{"formula": "SrTb2S4 (strontium terbium sulfide)", "sg": "Pnma", "xc": "DFT (r2SCAN)", "vibrational free energy (50 K) [meV/atom]": 32, "vibrational free energy (100 K) [meV/atom]": 28, "vibrational free energy (200 K) [meV/atom]": 9, "vibrational free energy (298 K) [meV/atom]": -21, "vibrational free energy (600 K) [meV/atom]": -155, "vibrational free energy (1000 K) [meV/atom]": -391}